[AM05] Al4CoCuTi4 in Amm2 (remark: doubtful: it includes the strain energy of another functional's geometry): energy of mixing ΔE_mix (reference states: Ti2CoAl2 and Ti2CuAl2, both in space group I4mm) = 12.96 meV/atom